Calculated properties

SevenNet-l3i5 (machine-learned potential) predicts that Mn substituting for Al in γ-TiAl (space group P4/mmm) (1 in 16) has a ΔE_sub of 0.9 eV.
PBEsol gives a film with its surfaces parallel to the (100) planes of CaAuGa (about 8 Å thick (on the ordered crystal's own axes), with Ba for the outermost Ca) a density of states within about 0.2 eV of the Fermi energy of 0.608 states/eV per atom.
r2SCAN gives a neutral Li interstitial in NiTeO4 (space group Imma, #74) (24-atom cell, from the pure elements) (remark: not the ground state) an E_form of -2.9 eV.
r2SCAN gives a neutral La vacancy in LaPd2O4 (space group I41/a, #88) (28-atom cell, from the pure elements) an E_form of 12.5 eV.